DFT results

| crystal | space group | case | theory | remark | result |
|---|---|---|---|---|---|
| Zn2NCl | R3m | sheet, 1 layer | DFT (LDA) | doubtful | ionisation energy 4.46 eV |
| beryllium iron nickel silicide (BeFeNiSi) | - | thin film exposing the (110) face, t ≈ 8 Å, outermost Be atoms replaced with Ga | DFT-PBEsol | doubtful | net magnetic moment μ 0.03 μB per atom |
| PbCd4S5 | C2/m | (010) surface, 7.8 Å film | DFT-r2SCAN | - | calculated minimum direct band gap 1.513 eV |
| sodium lutetium oxide (NaLuO2) | I41/amd | (001) slab, 5.0 Å thick film | PW91 | doubtful: it includes the strain energy of another functional's geometry | surface energy γ 0.80 J/m^2 |